DFT results

Compound & Symmetry & Case & Functional & Result \\
\hline
cubic LaPd$_{4}$Hg & F$\bar{4}$3m, No. 216 & - & DFT-PBEsol & density of states N(E) averaged over approximately E$_{F}$ ± 0.4 eV 0.411 states/eV per atom \\
orthorhombic Ba$_{2}$Pt$_{3}$PdGa$_{4}$ & C222, No. 21 & Ge on the Ga site (site 3 of 3), 1 in every 12 substituted & DFT (r2SCAN) & density of states N(E) averaged over approximately E$_{F}$ ± 0.4 eV 0.511 states/eV per atom \\
monoclinic Hf$_{2}$Fe$_{7}$ & C2/m, No. 12 & neutral interstitial O, supercell size: 36 atoms & DFT (r2SCAN) & density of states N(E) averaged over approximately E$_{F}$ ± 0.4 eV 0.562 states/eV per atom; spin polarization ratio near the Fermi energy -23.49 %; total spin moment per cell 63.03 Bohr magnetons; maximum site-projected spin moment 2.739 Bohr magnetons \\
hexagonal Zr$_{5}$Sb$_{3}$ & P6$_{3}$/mcm, No. 193 & neutral native Zr interstitial, supercell size: 32 atoms & TPSS & density of states N(E) averaged over approximately E$_{F}$ ± 0.4 eV 0.744 states/eV per atom \\